Simulation summary

- reaction Mo(C6H6)(CO)3* + O* → Mo(cyclo[CCHCHCHCHCH])(CO)3* + OH* on Mo(110) precovered with 9.1 O per nm², 1.75 nm² cell: RPBE//rev-vdW-DF2 (remark: the barrier may be far too high, as the path may not begin at the reactant's lowest pose) E_act vs. separately adsorbed reactants 3.25 eV
- the reaction Rh(EtCp)(cod)* + O* → Rh(EtCp)* + cyclo[CH(O)CH2CH2CHCHCH2CH2CH]* on Rh(100), cod: 1,5-cyclooctadiene: rev-vdW-DF2 (remark: this method missed its lab check; an adsorbed state has a lower form, perhaps behind a barrier; only an estimate, as no saddle converged) E_act vs. separately adsorbed reactants 3.50 eV
- PtF₆* + H* → PtF₅* + HF* on Pt(111): rev-vdW-DF2 (remark: this method missed its lab check; the path may rise further; only an estimate, as no saddle converged) E_act vs. separately adsorbed reactants 0.47 eV
- oxygen-assisted abstraction N₂H₄* + O* → NH₂NH* + OH* on Ru(0001) precovered with 5.9 O per nm², 1.02 nm² cell: r2SCAN+rVV10//rev-vdW-DF2 (remark: the same calculation in rev-vdW-DF2 missed its lab check on clean surfaces' barriers) E_act vs. separately adsorbed reactants 0.39 eV
- reaction IrCp(CO)2* + O* → Ir(CO)2* + cyclo[CH(O)CHCHCHCH]* on Ir(111) precovered with 5.0 O per nm², 1.61 nm² cell: rev-vdW-DF2 (remark: this method missed its lab check on clean surfaces' barriers; an adsorbate's ring lies on the surface, and has nearly left its metal; the barrier may be too low, as DFT didn't follow the whole path; DFT didn't follow the whole path) E_act vs. separately adsorbed reactants 1.35 eV
- surface reaction HCl* + O* → OH* + Cl* on the Al/Ru-terminated RuAl(110) surface: r2SCAN+rVV10//rev-vdW-DF2 (remark: the same calculation in rev-vdW-DF2 missed its lab check; the slab's lower magnetic state isn't used; the top lies below the separated reactants or products) E_act vs. separately adsorbed reactants -0.06 eV
- the reaction Ni(EtCp)2* + H* → Ni(EtCp)* + EtCpH* on Ni/Si-terminated NiSi(010) (axes b < a < c), EtCpH: 1-ethylcyclopentadiene: RPBE//rev-vdW-DF2 (remark: the path may rise further; may include a sideways shift of the top layer, which this method favours; only an estimate, as no saddle converged) E_act vs. separately adsorbed reactants 1.55 eV